BaPo (Fm-3m)
functional: PBEsol0
calculated band gap: 2.61 eV